Crystal & Symmetry & Functional & Remark & Mixing energy relative to AgSb3Te4 and AgBi3Te4 in the I4/mmm structure [meV atom⁻¹] \\
\hline
AgBiSb2Te4 & I4/mmm, #139 & BLYP & doubtful: it includes the strain energy of another functional's geometry & -1.243 \\
AgBi2SbTe4 & I4/mmm, #139 & DFT (r2SCAN) & doubtful: the cell and its end members may not have kept one structure & 6.979 \\